rhombohedral PZT 50/50 (Pb2ZrTiO6) (R3m, rhombohedral), strontium-on-titanium substitution
functional: DD-RSH-CAM
remark: this charge state isn't settled
minimum Sr–O interatomic distance in charge state +2: 2.25 Å
Sr off-site displacement, q = +2: 0.08 Å
minimum Sr–O interatomic distance in charge state -2: 2.26 Å
Sr off-site displacement, q = -2: 0.08 Å

orthorhombic lead zirconate, strontium-on-zirconium substitution
functional: DD-RSH-CAM
minimum Sr–O interatomic distance in charge state 0: 2.35 Å
Sr off-site displacement, q = 0: 0.26 Å
minimum Sr–O interatomic distance in charge state -2: 2.30 Å
Sr off-site displacement, q = -2: 0.18 Å